First-principles data

compound	symmetry	system	method	theoretical band gap E_g [eV]	experimental value
GeSiO4	P-42_1m	under biaxial strain of +0.8% in the (001) plane	SCAN	3.61	-
ZrSnPt2Se8	P1	+2% (001) biaxial strain, out-of-plane dimension fixed	rev-vdW-DF2	0.40	-
CaLa2ZrO6	R3	using the CaY2ZrO6 cell parameters	B1WC	6.01	-
Hg2MgZnSe4	C2	-	TPSSh	1.19	-
Cs3RhF6	C2/m	-	optPBE-vdW	2.24	-
Lu2ZnNi2	Immm	-	HSE06	0.00	-
Zn2Hg2SSe2Te	Amm2	using the Zn2Cd2SSe2Te cell parameters	LDA	0.00	-
UPt	Cmcm	+3.6% (001) biaxial strain, out-of-plane dimension fixed	TM	0.00	unstrained UPt (phase not stated): band gap = 0 eV (a metal, no gap)